Al3NO3 [R-3m, no. 166], neutral aluminum-site vacancy (next to 1 N and 3 O), 28-atom simulation cell, with respect to the elemental phases | SevenNet-0+D3(BJ) (machine-learned potential) | formation energy E_f 9.82 eV
WMoS3Te [P3m1, no. 156], neutral sulfur-on-tellurium antisite defect, 24-atom simulation cell | r²SCAN+D3(BJ) | mean outward NN displacement Δr around the defect -0.042 Å | largest displacement of a host atom 0.044 Å
MgGeTi2O6 [R3, no. 146] | WC (remark: doubtful: it includes the strain energy of another functional's geometry) | E_f -2.62 eV per atom
ZrTaCN [R3m] | DFT (PBEsol) | electronic density of states near the Fermi level (within about 0.2 eV) 0.305 states/eV per atom | average Fermi velocity 7.397 10⁵ m/s
zinc-blende CdS(110) surface [F-43m, no. 216], 6.3-Å-thick slab | DFT-LDA | ionisation energy 6.13 eV [experiment: CdS (phase not stated): ionisation energy = 6.7 eV (single crystal, (110) face, 1x1 surface)]
nevskite (BiSe) [P-3m1] | PBE+D3(BJ) | unit-cell edge length a 4.223 Å | cell length c 22.60 Å [experiment: a = 5.99 Å (298 K)]
HfTiSi2 [Pmn21], (100) surface, 5.5 Å film | vdW-DF-cx (remark: doubtful: it includes the strain energy of another functional's geometry) | surface energy σ 2.26 J/m2
InGa4PSb4(010) surface [Cm, no. 8], 4.3-Å-thick slab | DFT (PBEsol) | calculated minimum direct band gap 1.223 eV